harmonic transition-state theory on RPBE//rev-vdW-DF2 gives the reaction CH2CHC* + O* → CHCHC* + OH* on the Rh(111) surface a log₁₀(k1/s⁻¹), forward step, per site with θ = 1 for each adsorbed reactant, T = 200 °C of -0.7, a log₁₀(k1/s⁻¹), forward step, per site with θ = 1 for each adsorbed reactant, T = 300 °C of 1.7, a log₁₀(k1/s⁻¹), forward step, per site with θ = 1 for each adsorbed reactant, T = 400 °C of 3.4 and a 300 °C reverse rate constant per site at unit coverages, log10(k/s⁻¹) of 5.1. harmonic transition-state theory on rev-vdW-DF2 predicts that the splitting of adsorbed H2 into 2 adsorbed hydrogen atoms on the molybdenum (110) surface carrying 2.3 cyclopentadienyl groups per square nanometer (in-plane cell area 1.75 nm²) (remark: this method missed its lab check on clean surfaces' barriers; an adsorbed state may be short-lived) has a log₁₀ of the forward rate constant kf (s⁻¹) at 200 °C of 13.0, a log₁₀ of the forward rate constant kf (s⁻¹) at 300 °C of 13.1 and a log₁₀ of the forward rate constant kf (s⁻¹) at 400 °C of 13.1. harmonic transition-state theory on rev-vdW-DF2 predicts that the reaction Ru(EtCp)2* → Ru(cyclo[C(CHCH3)CHCHCHCH])(EtCp)* + H* on Ru(0001) (remark: this method missed its lab check on barriers) has a log₁₀ of the forward rate constant kf (s⁻¹) at 200 °C of 10.0, a log₁₀ of the forward rate constant kf (s⁻¹) at 300 °C of 10.5, a log₁₀ of the forward rate constant kf (s⁻¹) at 400 °C of 10.9, a 300 °C reverse rate constant per site at unit coverages, log10(k/s⁻¹) of -7.9 and a log₁₀ of the surface reaction probability per collision from the gas phase at 300 °C of 0.0. harmonic transition-state theory on rev-vdW-DF2 predicts that H atom transfer from adsorbed CH3CH2CH2 to the Si-terminated C54-TiSi2(111) surface, leaving CH3CHCH2* (remark: this method missed its lab check on barriers) has a log₁₀ of the forward rate constant kf (s⁻¹) at 200 °C of 0.8, a log₁₀ of the forward rate constant kf (s⁻¹) at 300 °C of 2.9, a log₁₀ of the forward rate constant kf (s⁻¹) at 400 °C of 4.5 and a 300 °C reverse rate constant per site at unit coverages, log10(k/s⁻¹) of 6.4. harmonic transition-state theory on rev-vdW-DF2 gives the loss of one H atom from adsorbed CH3CH(CH2)CH3 to the Al/Co-terminated CoAl(110) surface, leaving CH3C(CH2)CH3* and H* (remark: this method missed its lab check on barriers) a log₁₀ of the forward rate constant kf (s⁻¹) at 200 °C of 11.3, a log₁₀ of the forward rate constant kf (s⁻¹) at 300 °C of 11.4, a log₁₀ of the forward rate constant kf (s⁻¹) at 400 °C of 11.5 and a 300 °C reverse rate constant per site at unit coverages, log10(k/s⁻¹) of 5.7. harmonic transition-state theory on RPBE//rev-vdW-DF2 predicts that the decomposition of adsorbed Al(Me-amd)I to adsorbed AlI and adsorbed Me-amd on RhAl(110) terminated by both Al and Rh (Me-amd: N,N'-dimethylacetamidinate) (remark: a pose with a barely broken bond is lower; DFT didn't follow the whole path) has a log₁₀ of the forward rate constant kf (s⁻¹) at 200 °C of -1.4, a log₁₀ of the forward rate constant kf (s⁻¹) at 300 °C of 0.6 and a log₁₀ of the forward rate constant kf (s⁻¹) at 400 °C of 2.0. harmonic transition-state theory on rev-vdW-DF2 gives PF3* dissociation to PF2* + F* at the (0001) surface of cobalt (remark: this method missed its lab check on barriers) a log₁₀ of the forward rate constant kf (s⁻¹) at 200 °C of 2.2, a log₁₀ of the forward rate constant kf (s⁻¹) at 300 °C of 4.1, a log₁₀ of the forward rate constant kf (s⁻¹) at 400 °C of 5.4, a 300 °C reverse rate constant per site at unit coverages, log10(k/s⁻¹) of 4.2 and a log₁₀ of the surface reaction probability per collision from the gas phase at 300 °C of -0.3. harmonic transition-state theory on optB88-vdW//rev-vdW-DF2 gives surface decomposition of CH2CH* to C2H2* + H* on the Si termination of NiSi2(111) (remark: the same calculation in rev-vdW-DF2 missed its lab check on barriers) a log₁₀ of the forward rate constant kf (s⁻¹) at 200 °C of -1.8, a log₁₀ of the forward rate constant kf (s⁻¹) at 300 °C of 0.6, a log₁₀ of the forward rate constant kf (s⁻¹) at 400 °C of 2.3 and a 300 °C reverse rate constant per site at unit coverages, log10(k/s⁻¹) of 4.8. harmonic transition-state theory on rev-vdW-DF2 gives the surface reaction Al(C2H5)3* + TiBr4* → Al(C2H5)3Br* + TiBr3* on the Al-terminated γ-TiAl(110) surface (remark: this method missed its lab check on barriers; the saddle is only one stage's, and another may be higher; DFT didn't follow the whole path) a log₁₀(k1/s⁻¹), forward step, per site with θ = 1 for each adsorbed reactant, T = 200 °C of 7.5, a log₁₀(k1/s⁻¹), forward step, per site with θ = 1 for each adsorbed reactant, T = 300 °C of 8.7, a log₁₀(k1/s⁻¹), forward step, per site with θ = 1 for each adsorbed reactant, T = 400 °C of 9.5 and a 300 °C reverse rate constant per site at unit coverages, log10(k/s⁻¹) of 10.3. harmonic transition-state theory on optB88-vdW//rev-vdW-DF2 predicts that the reaction TaI* + H* → Ta* + HI* on N-terminated ε-TaN(10-11) (remark: the same calculation in rev-vdW-DF2 missed its lab check on barriers; no saddle, and the path may rise further) has a log₁₀(k1/s⁻¹), forward step, per site with θ = 1 for each adsorbed reactant, T = 200 °C of -22.6, a log₁₀(k1/s⁻¹), forward step, per site with θ = 1 for each adsorbed reactant, T = 300 °C of -16.2, a log₁₀(k1/s⁻¹), forward step, per site with θ = 1 for each adsorbed reactant, T = 400 °C of -11.6 and a 300 °C reverse rate constant per site at unit coverages, log10(k/s⁻¹) of 7.6. harmonic transition-state theory on rev-vdW-DF2 gives the reaction cyclo[CCCHCHCH]* → CCHCHCHC* on Si-terminated ZrSi2(021) (axes c < a < b) (remark: this method missed its lab check on barriers; the saddle has no imaginary mode on a rigid slab) a log₁₀ of the forward rate constant kf (s⁻¹) at 200 °C of 1.3, a log₁₀ of the forward rate constant kf (s⁻¹) at 300 °C of 3.4, a log₁₀ of the forward rate constant kf (s⁻¹) at 400 °C of 4.8 and a log10 of the reverse rate coefficient in s⁻¹ at 300 °C of 10.2. harmonic transition-state theory on RPBE//rev-vdW-DF2 predicts that the reaction Al(N(CH3)2)2* → Al(N(CH3)2)* + N(CH3)2* on Al-terminated θ-CuAl2(001) (remark: the surface itself rearranges) has a log₁₀ of the forward rate constant kf (s⁻¹) at 200 °C of 4.5, a log₁₀ of the forward rate constant kf (s⁻¹) at 300 °C of 6.1, a log₁₀ of the forward rate constant kf (s⁻¹) at 400 °C of 7.2 and a 300 °C reverse rate constant per site at unit coverages, log10(k/s⁻¹) of 7.8. harmonic transition-state theory on optB88-vdW//rev-vdW-DF2 gives the Cl dissociation step SiClOC(CH3)(CHC(CH3)(O))(ad) → SiOC(CH3)(CHC(CH3)(O))(ad) + Cl(ad) on the Si-terminated IrSi(011) slab (bulk cell with b < a < c) (remark: the same calculation in rev-vdW-DF2 missed its lab check on barriers) a log₁₀ of the forward rate constant kf (s⁻¹) at 200 °C of 7.8, a log₁₀ of the forward rate constant kf (s⁻¹) at 300 °C of 8.6, a log₁₀ of the forward rate constant kf (s⁻¹) at 400 °C of 9.2 and a 300 °C reverse rate constant per site at unit coverages, log10(k/s⁻¹) of 11.5. harmonic transition-state theory on rev-vdW-DF2 predicts that the reaction tmm* → CH2C(CH)CH2* + H* on Mo/N-terminated β-Mo2N(001) (tmm: trimethylenemethane) (remark: this method missed its lab check on barriers; the program warned about an electronic state) has a log₁₀ of the forward rate constant kf (s⁻¹) at 200 °C of 7.6, a log₁₀ of the forward rate constant kf (s⁻¹) at 300 °C of 8.5, a log₁₀ of the forward rate constant kf (s⁻¹) at 400 °C of 9.2 and a 300 °C reverse rate constant per site at unit coverages, log10(k/s⁻¹) of 6.8. harmonic transition-state theory on rev-vdW-DF2 gives the loss of one Cl atom from adsorbed TiCl3 to the N/Ti-terminated TiN(100) surface, leaving TiCl2* and Cl* (remark: this method missed its lab check on barriers) a log₁₀ of the forward rate constant kf (s⁻¹) at 200 °C of 2.9, a log₁₀ of the forward rate constant kf (s⁻¹) at 300 °C of 4.6, a log₁₀ of the forward rate constant kf (s⁻¹) at 400 °C of 5.8 and a 300 °C reverse rate constant per site at unit coverages, log10(k/s⁻¹) of 9.1. harmonic transition-state theory on optB88-vdW//rev-vdW-DF2 gives the loss of one H atom from adsorbed CH2CCHCC to the Al/Ni-terminated NiAl(110) surface, leaving CHCCHCC* and H* (remark: the same calculation in rev-vdW-DF2 missed its lab check on barriers) a log₁₀ of the forward rate constant kf (s⁻¹) at 200 °C of 1.6, a log₁₀ of the forward rate constant kf (s⁻¹) at 300 °C of 3.6, a log₁₀ of the forward rate constant kf (s⁻¹) at 400 °C of 5.1 and a 300 °C reverse rate constant per site at unit coverages, log10(k/s⁻¹) of 8.3. harmonic transition-state theory on RPBE//rev-vdW-DF2 gives CH3CH(CH3)NCHCNC(CH2)CH2* dissociation to CH3CH(CH2)NCHCNC(CH2)CH2* + H* at the (111) surface of nickel a log₁₀ of the forward rate constant kf (s⁻¹) at 200 °C of 2.7, a log₁₀ of the forward rate constant kf (s⁻¹) at 300 °C of 4.4, a log₁₀ of the forward rate constant kf (s⁻¹) at 400 °C of 5.6 and a 300 °C reverse rate constant per site at unit coverages, log10(k/s⁻¹) of 8.4. harmonic transition-state theory on rev-vdW-DF2 gives SiH2F(ads) → SiHF(ads) + H(ads) on tetragonal MoSi2(110) (Mo/Si termination) (remark: this method missed its lab check on barriers) a log₁₀ of the forward rate constant kf (s⁻¹) at 200 °C of 9.9, a log₁₀ of the forward rate constant kf (s⁻¹) at 300 °C of 10.5, a log₁₀ of the forward rate constant kf (s⁻¹) at 400 °C of 10.9 and a 300 °C reverse rate constant per site at unit coverages, log10(k/s⁻¹) of 9.0. harmonic transition-state theory on RPBE//rev-vdW-DF2 predicts that the reaction SiH2* → SiH* + H* on Si-terminated Mo3Si(110) has a log₁₀ of the forward rate constant kf (s⁻¹) at 200 °C of 10.1, a log₁₀ of the forward rate constant kf (s⁻¹) at 300 °C of 10.7 and a log₁₀ of the forward rate constant kf (s⁻¹) at 400 °C of 11.1. harmonic transition-state theory on optB88-vdW//rev-vdW-DF2 gives the loss of chlorine from Al(CH3CH(CH2)CH3)2Cl* to form Al(CH3CH(CH2)CH3)2* and Cl* on aluminum-terminated RuAl(100) (remark: the same calculation in rev-vdW-DF2 missed its lab check on barriers) a log₁₀ of the forward rate constant kf (s⁻¹) at 200 °C of 8.2, a log₁₀ of the forward rate constant kf (s⁻¹) at 300 °C of 9.0, a log₁₀ of the forward rate constant kf (s⁻¹) at 400 °C of 9.6, a 300 °C reverse rate constant per site at unit coverages, log10(k/s⁻¹) of 12.0 and a log₁₀ of the surface reaction probability per collision from the gas phase at 300 °C of 0.0. harmonic transition-state theory on rev-vdW-DF2 gives the reaction of adsorbed TaBr with adsorbed H to give adsorbed Ta and adsorbed HBr on the Si-terminated (10-12) surface of TaSi2 (remark: this method missed its lab check on barriers; the saddle is mainly another motion than the bond's breaking) a log₁₀(k1/s⁻¹), forward step, per site with θ = 1 for each adsorbed reactant, T = 200 °C of -15.4, a log₁₀(k1/s⁻¹), forward step, per site with θ = 1 for each adsorbed reactant, T = 300 °C of -10.2, a log₁₀(k1/s⁻¹), forward step, per site with θ = 1 for each adsorbed reactant, T = 400 °C of -6.6 and a 300 °C reverse rate constant per site at unit coverages, log10(k/s⁻¹) of 12.7. harmonic transition-state theory on optB88-vdW//rev-vdW-DF2 gives the reaction CH3CH(CH3)NC(CH2)NCH(CH3)CH3* → CH3CH(CH3)NCCH2* + CH3CH(CH3)N* on Si-terminated CoSi2(111) (remark: the same calculation in rev-vdW-DF2 missed its lab check on barriers) a log₁₀ of the forward rate constant kf (s⁻¹) at 200 °C of 4.7, a log₁₀ of the forward rate constant kf (s⁻¹) at 300 °C of 6.4, a log₁₀ of the forward rate constant kf (s⁻¹) at 400 °C of 7.5 and a 300 °C reverse rate constant per site at unit coverages, log10(k/s⁻¹) of 4.5. harmonic transition-state theory on r²SCAN+rVV10//rev-vdW-DF2 gives the reaction SiCl* → Cl* + Si* on Ru/Si-terminated CsCl-type RuSi(110) (remark: the same calculation in rev-vdW-DF2 missed its lab check on barriers) a log₁₀ of the forward rate constant kf (s⁻¹) at 200 °C of 2.2, a log₁₀ of the forward rate constant kf (s⁻¹) at 300 °C of 4.0, a log₁₀ of the forward rate constant kf (s⁻¹) at 400 °C of 5.2 and a 300 °C reverse rate constant per site at unit coverages, log10(k/s⁻¹) of 11.1. harmonic transition-state theory on optB88-vdW//rev-vdW-DF2 predicts that the loss of one H atom from adsorbed CH3CH2NHCH3 to the Ni/Si-terminated NiSi(111) surface, leaving CH3CHNHCH3* and H* (remark: the same calculation in rev-vdW-DF2 missed its lab check on barriers; a much lower path may exist; no saddle was found on the path) has a log₁₀ of the forward rate constant kf (s⁻¹) at 200 °C of 2.8, a log₁₀ of the forward rate constant kf (s⁻¹) at 300 °C of 5.0, a log₁₀ of the forward rate constant kf (s⁻¹) at 400 °C of 6.5, a 300 °C reverse rate constant per site at unit coverages, log10(k/s⁻¹) of 1.7 and a log₁₀ of the surface reaction probability per collision from the gas phase at 300 °C of 0.0. harmonic transition-state theory on optB88-vdW//rev-vdW-DF2 predicts that the reaction cyclo[C(CH2)CHCHCHCH]* → cyclo[C(CH2)CCHCHCH]* + H* on Si-terminated PtSi(011) (axes b < a < c) (remark: the same calculation in rev-vdW-DF2 missed its lab check on barriers; only an estimate, as no saddle converged) has a log₁₀ of the forward rate constant kf (s⁻¹) at 200 °C of -1.6, a log₁₀ of the forward rate constant kf (s⁻¹) at 300 °C of 1.0, a log₁₀ of the forward rate constant kf (s⁻¹) at 400 °C of 2.9, a 300 °C reverse rate constant per site at unit coverages, log10(k/s⁻¹) of 3.3 and a log₁₀ of the surface reaction probability per collision from the gas phase at 300 °C of 0.0. harmonic transition-state theory on optB88-vdW//rev-vdW-DF2 gives the reaction WOCl4* + Al* → WOCl3* + AlCl* on W(110) (remark: the same calculation in rev-vdW-DF2 missed its lab check on barriers; the barrier may be too low, as DFT didn't follow the whole path) a log₁₀(k1/s⁻¹), forward step, per site with θ = 1 for each adsorbed reactant, T = 200 °C of 12.1, a log₁₀(k1/s⁻¹), forward step, per site with θ = 1 for each adsorbed reactant, T = 300 °C of 12.3, a log₁₀(k1/s⁻¹), forward step, per site with θ = 1 for each adsorbed reactant, T = 400 °C of 12.4 and a 300 °C reverse rate constant per site at unit coverages, log10(k/s⁻¹) of 1.5. harmonic transition-state theory on optB88-vdW//rev-vdW-DF2 predicts that the loss of one I atom from adsorbed AlI2 to the Al/Sc-terminated Al3Sc(111) surface, leaving AlI* and I* (remark: the same calculation in rev-vdW-DF2 missed its lab check on barriers) has a log₁₀ of the forward rate constant kf (s⁻¹) at 200 °C of 11.5, a log₁₀ of the forward rate constant kf (s⁻¹) at 300 °C of 11.7, a log₁₀ of the forward rate constant kf (s⁻¹) at 400 °C of 11.8 and a 300 °C reverse rate constant per site at unit coverages, log10(k/s⁻¹) of 10.4. harmonic transition-state theory on RPBE//rev-vdW-DF2 predicts that surface decomposition of SiBr2I* to SiBr2* + I* on the Si termination of NbSi2(10-12) has a log₁₀ of the forward rate constant kf (s⁻¹) at 200 °C of 11.5, a log₁₀ of the forward rate constant kf (s⁻¹) at 300 °C of 11.7, a log₁₀ of the forward rate constant kf (s⁻¹) at 400 °C of 11.8 and a 300 °C reverse rate constant per site at unit coverages, log10(k/s⁻¹) of 8.4. harmonic transition-state theory on optB88-vdW//rev-vdW-DF2 predicts that the reaction AlCl2* → AlCl* + Cl* on Cu(111) (remark: the same calculation in rev-vdW-DF2 missed its lab check on barriers) has a log₁₀ of the forward rate constant kf (s⁻¹) at 200 °C of 8.9, a log₁₀ of the forward rate constant kf (s⁻¹) at 300 °C of 9.5, a log₁₀ of the forward rate constant kf (s⁻¹) at 400 °C of 10.0 and a 300 °C reverse rate constant per site at unit coverages, log10(k/s⁻¹) of 12.0. harmonic transition-state theory on r²SCAN+rVV10//rev-vdW-DF2 gives the reaction of adsorbed SiCH3 with adsorbed H to form adsorbed CH4 and adsorbed Si on Ni-terminated δ-Ni2Si(100) (unit cell with b < a < c) (remark: the same calculation in rev-vdW-DF2 missed its lab check on barriers) a log₁₀(k1/s⁻¹), forward step, per site with θ = 1 for each adsorbed reactant, T = 200 °C of -9.7, a log₁₀(k1/s⁻¹), forward step, per site with θ = 1 for each adsorbed reactant, T = 300 °C of -5.8 and a log₁₀(k1/s⁻¹), forward step, per site with θ = 1 for each adsorbed reactant, T = 400 °C of -3.0. harmonic transition-state theory on r²SCAN+rVV10//rev-vdW-DF2 gives the loss of one H atom from adsorbed CH3NH to the Al/Ir-terminated IrAl(110) surface, leaving CH3N* and H* (remark: the same calculation in rev-vdW-DF2 missed its lab check on barriers) a log₁₀ of the forward rate constant kf (s⁻¹) at 200 °C of 6.0, a log₁₀ of the forward rate constant kf (s⁻¹) at 300 °C of 7.4, a log₁₀ of the forward rate constant kf (s⁻¹) at 400 °C of 8.3 and a 300 °C reverse rate constant per site at unit coverages, log10(k/s⁻¹) of 2.4. harmonic transition-state theory on rev-vdW-DF2 predicts that the reaction CH3NH* → CH2NH* + H* on Ir(111) (remark: this method missed its lab check on barriers) has a log₁₀ of the forward rate constant kf (s⁻¹) at 200 °C of 7.9, a log₁₀ of the forward rate constant kf (s⁻¹) at 300 °C of 8.8, a log₁₀ of the forward rate constant kf (s⁻¹) at 400 °C of 9.4 and a 300 °C reverse rate constant per site at unit coverages, log10(k/s⁻¹) of 5.5.